Computed values

[DFT-r2SCAN] cobalt tungsten nitride CoW31N48 (No. 8), neutral vacant N site: net moment change per monovacancy (ΔM_vac) = 0.00 Bohr magnetons
[r²SCAN+rVV10] skippenite (Bi2TeSe2): crystallographic density Dx = 7.55 g/cm^3, decomposition energy (negative if stable) = 41 meV per atom, E_coh = 2.95 eV atom⁻¹ [lab value: density 7.94 g/cm³ (tetradymite structure, from X-ray cell)]
[DFT-r2SCAN] scandium titanium silicide Sc2Ti3Si4 (No. 62): compression modulus = 124 GPa
[DFT-r2SCAN] ordered Ga0.5Al0.5P (No. 33): formation energy per atom = -0.62 eV atom⁻¹